We ran hybrid DFT (HSE06) on KCrZrS4 in Pm, No. 6 and found that its calculated band gap is 1.96 eV.
We ran DFT (r2SCAN) on Na3ScCr2S6 in C2/m, No. 12 and found that its quadrupole coupling size (Cr) is 0.208 MHz and its highest NQR line (Cr) is 0.116 MHz.
We ran DFT (r2SCAN) on Sc3AsPO in P2_1/m, No. 11 and found that its energy of formation is -2.08 eV per atom.
We ran r2SCAN+rVV10 on K3FeAs2 in Ibam, No. 72 and found that its nearest neighbours (Fe–As) is 2.48 Å, its nearest neighbours (K–K) is 3.17 Å and its nearest neighbours (K–As) is 3.24 Å.